Within PET-OMAD-S (machine-learned potential), tetragonal V5S4 (vanadium sulfide) (I4/m, No. 87) (uniaxially strained by +0.5% along [001]) is found to have an energy relative to the unstrained cell of 0.259 meV/atom and a uniaxial stress, positive in tension of 1.241 GPa.